{"compound": "solid Ru(C11H17)(C7H5F6) (C11H17 has SMILES CCc1c(C)c(C)[c-](C)c1C, C7H5F6 has SMILES C=C(C=C([CH2-])C(F)(F)F)C(F)(F)F)", "system": "molecular crystal, space group P21, 2 formula units per primitive cell", "method": "PBE0-D4//rev-vdW-DF2", "remark": "the same calculation in rev-vdW-DF2 missed its lab check on differences between like compounds", "latent heat of sublimation at 298 K [kJ mol⁻¹]": 82.9}
{"compound": "solid Ba(C14H23)2(thf) (C14H23 has SMILES CC(C)c1cc(C(C)C)c(C(C)C)[cH-]1)", "system": "molecular crystal, space group C2/c, 2 formula units per primitive cell, hypothetical packing copied from the Sr analogue", "method": "PBE0-D4//rev-vdW-DF2", "remark": "the same calculation in rev-vdW-DF2 missed its lab check on differences between like compounds", "latent heat of sublimation at 298 K [kJ mol⁻¹]": 152.3}